Calculated properties

We ran r²SCAN ΔSCF on r²SCAN+rVV10 geometries on a C atom (bonded to 3 H and Al; one of 2 alike) of intact adsorbed AlMe2Cl on amorphous SiO2 surface at a coverage of 4.1 Si-CH3 groups per nm² (coverage 0.69 per nm²) (remark: not checked against measurements; one small patch, and a learned potential made the glass) and found that its core-level C 1s binding-energy shift (relative to C bonded to 3 H and Al in gaseous AlMe2Cl) is -2.08 eV, its initial-state part of the C 1s shift (relative to C bonded to 3 H and Al in gaseous AlMe2Cl) is -1.34 eV and its final-state (screening) part of the C 1s shift (relative to C bonded to 3 H and Al in gaseous AlMe2Cl) is -0.74 eV.